r2SCAN run on Al₄PAsSb₂ [P4̄m2] finished: conduction-band effective mass = 0.22 mₑ
GFN1-xTB (tight binding) run on GeSi3 [I-42d], -3% uniaxial strain along [100] finished: lowest zone-centre optic mode frequency (negative when imaginary) = 92.13 cm⁻¹
r2SCAN run on NiSi₂P₃ [Imm2], +1% uniaxial strain along [100] finished: longest center-to-vertex distance in the P coordination polyhedron = 2.275 angstrom, average strain perpendicular to the loading direction = -0.246 %
vdW-DF3-opt2 run on CdHgZn₄S₂Te₄ [C222] finished: conduction-band effective mass = 0.05 mₑ
PBEsol run on RbScGeBr₃Cl₃ [P1] finished: volume = 33 Å3/atom
HSE06 run on Sc₃CoAl₃SiGe [P6̄] finished: volume = 17 Å3/atom
AM05 run on ZrTi4Mn [P-1] finished: DOS within ~0.4 eV of E_F = 1.055 states/eV per atom
r2SCAN run on CsCuCdS₂ [Cmme] finished: calculated band gap = 2.4 eV
r2SCAN run on Ag₂TiCrS₄ [P2/m], on the lattice of Na2TiCrS4 finished: calculated band gap = 0.0 eV
r2SCAN run on InGaB₂N₄ [Amm2], +3.6% uniaxial strain along [010], other dimensions held finished: strain energy E_s = 12.48 meV per atom, uniaxial stress (tension positive) = 11.14 GPa
HSE06 run on Cs2KAu3Br6 [C2/m] finished: largest normal-mode wavenumber at the simulation cell's Brillouin-zone center = 246.5 cm⁻¹, formation energy referenced to the R3̄m phases of KAuBr₂ and CsAuBr₂ = 1.226 meV per atom
BEEF-vdW run on Co4Si [I4/m], -0.5% uniaxial strain along [001] finished: calculated band gap = 0.0 eV